Simulation summary

## InGaN₂ (space group R3m)
hybrid DFT (HSE06) results
net magnetic moment μ: 0.00 μB/atom

## Ba₃Bi₂Zn₂Sc₂O₅ (space group I4/mmm)
DFT (r2SCAN) results
net magnetic moment μ: 0.00 μB/atom

## Ac₂TeS₂ (space group P6₃/mmc)
r²SCAN+rVV10 results
net magnetic moment μ: 0.00 μB/atom

## PbGa₃Te₄ (space group C2/m)
r²SCAN+rVV10 results
net magnetic moment μ: 0.00 μB/atom

## Ba2O (space group Ibam)
r²SCAN+rVV10 results
remark: the magnetic order is undecided
net magnetic moment μ: 0.07 μB/atom

## LiMgSbO₄ (space group I4̄)
DFT (r2SCAN) results
net magnetic moment μ: 0.00 μB/atom

## SrCa₂GeS₄ (space group P3₁)
DFT (r2SCAN) results
net magnetic moment μ: 0.00 μB/atom

## CsLiZn₁₂Al₂ (space group Cm)
r²SCAN+rVV10 results
net magnetic moment μ: 0.00 μB/atom

## HgZnO2 (space group R-3m)
DFT (r2SCAN) results
net magnetic moment μ: 0.00 μB/atom

## CaAu3Si (space group P4/nmm)
DFT (r2SCAN) results
net magnetic moment μ: 0.00 μB/atom

## TbPdTl (space group P6̄2m)
DFT (r2SCAN) results
remark: 4f moments left out
net magnetic moment μ: 0.00 μB/atom

## Ga₁₅Sn₈IrO₄₀ (space group Pm)
r²SCANh results
net magnetic moment μ: 0.00 μB/atom

## Y₂ZrO₅ (space group Cmcm)
DFT (r2SCAN) results
net magnetic moment μ: 0.00 μB/atom

## Sc₃SbTe₃ (space group P2/m)
r²SCAN+rVV10 results
net magnetic moment μ: 0.00 μB/atom

## VNiPt2 (space group Pmmn)
DFT (r2SCAN) results
net magnetic moment μ: 0.00 μB/atom

## K2SiP2 (space group Ibam)
hybrid DFT (HSE06) results
net magnetic moment μ: 0.00 μB/atom

## ZrZnSi (space group Pnma)
DFT (r2SCAN) results
net magnetic moment μ: 0.00 μB/atom

## CuInTeS (space group I212121)
r²SCAN+rVV10 results
net magnetic moment μ: 0.00 μB/atom

## BaCa₂H₆ (space group P6̄2m)
DFT (r2SCAN) results
net magnetic moment μ: 0.00 μB/atom

## BiGa2AsO6 (space group R3)
DFT (r2SCAN) results
net magnetic moment μ: 0.00 μB/atom

## Li₂Ba(O₂)₂ (space group C2/c)
hybrid DFT (HSE06) results
net magnetic moment μ: 0.00 μB/atom

## Sc4Hf4Hg3PbB12 (space group P3m1)
DFT (r2SCAN) results
net magnetic moment μ: 0.00 μB/atom

## ThIr₄Pt₈ (space group I4/mmm)
DFT (r2SCAN) results
net magnetic moment μ: 0.00 μB/atom

## CsZr₄Ga₂Sn₂ (space group Cmmm)
DFT (r2SCAN) results
net magnetic moment μ: 0.00 μB/atom